crystal & space group & method & result \\
\hline
monoclinic C₆H₄N₆O₈Pb₃ & C2/c & r²SCAN+rVV10 & shortest O–H distance 0.97 Å; shortest N–H distance 1.03 Å; shortest C–O distance 1.26 Å; shortest C–N distance 1.34 Å; shortest Pb–O distance 2.36 Å \\
trigonal La₃Ag₂Al & P-3m1 & r2SCAN & shortest La–Ag distance 3.27 Å; shortest La–Al distance 3.30 Å \\